First-principles data

Hg3 O8 W2 Zn1 in P1, #1; DFT (PBEsol); formation energy per atom -1.49 eV atom⁻¹
ZrRhNiZn in F-43m; DFT (r2SCAN); formation energy per atom -0.56 eV atom⁻¹
Ag1 Ir2 Sc3 in P-3m1, #164; PET-OMAD-S (machine-learned potential); formation energy per atom -0.78 eV atom⁻¹
Ag2 Fe2 S3 Te1 in C2, #5; DFT (LDA) (remark: not the ground state; doubtful); formation energy per atom -0.19 eV atom⁻¹
Ag2Al in P-62m; DFT (r2SCAN); formation energy per atom -0.06 eV atom⁻¹
CuC2NH2Br in P-1, #2; r2SCAN+D3(BJ); formation energy per atom -0.16 eV atom⁻¹
Al1 As5 Ga4 in R3m, #160; rev-vdW-DF2 (remark: doubtful: it includes the strain energy of another functional's geometry); formation energy per atom -0.34 eV atom⁻¹
ScHf4Cu in P4/mmm; hybrid DFT (HSE06) (remark: doubtful: it includes the strain energy of another functional's geometry); formation energy per atom -0.02 eV atom⁻¹